Computed values

LAK on r²SCAN geometries predicts that a Zn atom (bonded to 5 O at 2.02 to 2.18 Å) in amorphous form of InGaZnO4 (no defects, quench #5) (remark: such values missed their lab check; a learned potential made the glass) has a C_Q(⁶⁷Zn) of 21.2 MHz.